DFT results

CrRh8Pt2 (C2/m) by r²SCAN → sizes of spin moments (with spin-orbit coupling, Cr) 2.51 μB, sizes of spin moments (with spin-orbit coupling, Rh) 0.28 μB, net spin moment (with spin-orbit coupling) 0.27 μB per formula unit